Calculated properties

Compound, System, Theory, Remark, Result
vacuum-separated HfO2 (011) slab containing 8 cation layers and constructed from the monoclinic structure (space group P21/c), "+3% equibiaxial strain, adsorbate-free", r2SCAN+rVV10, not checked against measurements, "surface energy (mean of both faces, relative to the equally strained crystal) 1.83 J/m²; energy relative to the bulk monoclinic (P21/c) phase without strain 628.5 meV per cation; energy of the equally strained crystal that it was cut from relative to the bulk monoclinic (P21/c) phase without strain 62.2 meV per cation; magnitude of the difference between its faces' vacuum levels 0.00 eV"
unsupported (100) nanosheet comprising 16 cationic layers of t-ZrO2 (P42/nmc), "hkl relative to a 3.6 Å × 3.6 Å × 5.2 Å cell, unpassivated", PBEsol on r2SCAN+rVV10 geometries, not checked against measurements, surface energy (mean of both faces) 1.28 J/m²; energy relative to the bulk monoclinic (P21/c) phase 265.4 meV per cation; energy of the crystal that it was cut from relative to the bulk monoclinic (P21/c) phase 78.7 meV per cation; magnitude of the difference between its faces' vacuum levels 0.00 eV
vacuum-separated Hf0.5Zr0.5O2 (001) slab containing 8 cation layers and constructed from the monoclinic structure (space group P21/c), "Hf and Zr ordered on alternating planes, unpassivated", HSE06 on r2SCAN+rVV10 geometries, not checked against measurements, surface energy (mean of both faces) 1.54 J/m²; energy relative to the bulk monoclinic (P21/c) phase 320.6 meV per cation; energy of the crystal that it was cut from relative to the bulk monoclinic (P21/c) phase 0.1 meV per cation; magnitude of the difference between its faces' vacuum levels 0.17 eV